Compound & Symmetry & Case & Functional & Calculated largest eigenvalue gap in the neighborhood of the Fermi level [eV] & Calculated E_LUMO − E_HOMO [eV] \\
\hline
In₇GaSe₄S₄ & #1 & V_In[0] center (site 3 of 7), 32-site supercell & DFT-LDA & 0.275 & 0.000 \\
InAl₅P₂As₄ & #1 & Ge_As center (site 1 of 4), 1 in every 8 substituted & EV93 & 1.448 & 0.000 \\